First-principles data

1. wurtzite ZnO containing 50 at.% magnesium relative to total cations, (0001) monodomain film, in-plane biaxial strain +1%, a single quasi-random Zn$_{24}$Mg$_{24}$O$_{48}$ configuration: r2SCAN+rVV10 clamped-ion piezoelectric constant e33 -0.35 C/m², internal-strain part of the piezoelectric constant e33 2.12 C/m², clamped-ion elastic constant C33 268 GPa
2. polar orthorhombic (Pca21) ZrO2 with Sc on 6.25% of the cation sites and compensating vacancies on 1.56% of the O sites, (111) film at +2% biaxial strain, one quasi-random Zr30Sc2O63 cell, single domain, axis 1 the long one and 3 along the polarization as counted from fluorite: r2SCAN+rVV10 clamped-ion piezoelectric constant e33 0.59 C/m², internal-strain part of the piezoelectric constant e33 -1.92 C/m², clamped-ion elastic constant C33 409 GPa